Compound  Space group  System  Functional  Remark  Result
C4 Hf1 Nb5  C2/m  (11-1) slab  r²SCAN  -  work function 3.37 eV
Al2 F9 In1  P-3c1  (10-10) slab  r²SCAN  -  surface energy 0.96 J/m2
Ag1 Al1 S1 Te1  Cc  -  HSE  -  formation energy -0.67 eV/atom
Cd1 Mg2 Se5 Zn2  Imm2  -  strained cells' stresses (r2SCAN)  -  longitudinal modulus, as AMSET was given it 83 GPa
Pa5 Zn1  C2/m  -  r²SCAN  -  shear modulus 48 GPa; Young's modulus 125 GPa
Hg2 Sr3  P4/mbm  wavelength: 555, thickness: 10  GGA-PBEsol  -  redness a* -2; yellowness b* 1; chroma C* 2; share of sunlight that a flat surface absorbs 29 %; transmittance of daylight through a film 10 nm thick 46 %; width of the hyperbolic range of photon energy 0.00 eV
Ga2 Mg2 N4 Sr1  Cm  -  HSE  -  lattice thermal conductivity in its best direction at 300 K by the Boltzmann equation in HSE06 13.13 W/(m K)
N1 V8  P4₂/mnm  (101) slab  r²SCAN  -  surface energy 3.03 J/m2
Ge1 O3 Sn1  R-3  -  r2SCAN+rVV10  -  formation energy -1.72 eV/atom
C1 Hf6  R-3  (10-11) slab  r²SCAN  -  work function 3.37 eV
BiIn2GaS6  P21/m  -  r2SCAN+rVV10  -  lattice thermal conductivity along a at 300 K by the Boltzmann equation in r2SCAN 1.31 W/(m K); lattice thermal conductivity along b at 300 K by the Boltzmann equation in r2SCAN 3.58 W/(m K); lattice thermal conductivity along c at 300 K by the Boltzmann equation in r2SCAN 1.39 W/(m K); free path beyond which half of the heat is carried at 300 K by the Boltzmann equation in r2SCAN 26.7 nm; mean lattice thermal conductivity with one isotope of each element at 300 K by the Boltzmann equation in r2SCAN 2.11 W/(m K); share of the heat-carrying phonons' scattering that is by four-phonon collisions at 300 K by the Boltzmann equation in r2SCAN 6.3 %
Mg3 Se2 Te1  Cc  -  r2SCAN+rVV10  -  lattice thermal conductivity along a at 300 K by the Boltzmann equation in r2SCAN 10.02 W/(m K); lattice thermal conductivity along b at 300 K by the Boltzmann equation in r2SCAN 8.75 W/(m K); lattice thermal conductivity along c at 300 K by the Boltzmann equation in r2SCAN 10.27 W/(m K); free path beyond which half of the heat is carried at 300 K by the Boltzmann equation in r2SCAN 112.7 nm; mean lattice thermal conductivity with one isotope of each element at 300 K by the Boltzmann equation in r2SCAN 10.13 W/(m K); share of the heat-carrying phonons' scattering that is by four-phonon collisions at 300 K by the Boltzmann equation in r2SCAN 13.8 %
Pt1 Te5  P2/m  -  r²SCAN  -  net magnetic moment 0.00 μB/atom
Bi4 Ca3  Cmcm  (112) slab  r²SCAN  -  work function 3.86 eV
Cs2 S4 Zn3  Ibam  (123) slab  r²SCAN  -  surface energy 0.32 J/m2
Ag2 Cs2 S4 Ti1  P4₂/mcm  -  r2SCAN+rVV10  -  formation energy -1.20 eV/atom
Mn1 O4 Pd1  Fdd2  -  r²SCAN  -  net magnetic moment 0.00 μB/atom
Li2 O1  Fm-3m  temperature: 300  r²SCAN  -  lattice thermal conductivity along c at 300 K by the Boltzmann equation in r2SCAN 22.34 W/(m K)
berthierite (FeSb₂S₄)  Pnma  -  r²SCAN  -  shear modulus 22 GPa; Young's modulus 53 GPa
Ge1 Se2  P4₂/nmc  -  r2SCAN+rVV10  -  volume 25.6 Å³/atom
Ca1 O3 Si1  Pbca  -  r²SCAN  -  net magnetic moment 0.00 μB/atom
Al5 Sc1 Ti2  P4/mmm  -  GGA-PBEsol  -  logarithmic mean energy of the phonons that couple 23.4 meV; product of λ and the phonons' mean square energy 239 meV²
Fe2 Ir1  I4/mmm  (101) slab  r²SCAN  -  work function 4.19 eV
Co1 O9 Se3 Sr2  P-1  -  r2SCAN+U  without scattering by spins  lattice thermal conductivity along a at 300 K by the Boltzmann equation in r2SCAN+U 1.24 W/(m K); lattice thermal conductivity along b at 300 K by the Boltzmann equation in r2SCAN+U 1.21 W/(m K); lattice thermal conductivity along c at 300 K by the Boltzmann equation in r2SCAN+U 1.50 W/(m K); lattice thermal conductivity in its best direction at 300 K by the Boltzmann equation in r2SCAN+U 1.50 W/(m K); mean lattice thermal conductivity with one isotope of each element at 300 K by the Boltzmann equation in r2SCAN+U 1.31 W/(m K)